3C-SiC, doped with 10^16.5 cm⁻³ Al, grown at 1200 °C with anion share 0.9 by HSE06 defect energies in mass action (remark: an upper limit) → base-10 logarithm of the compensating charge per cubic centimeter 12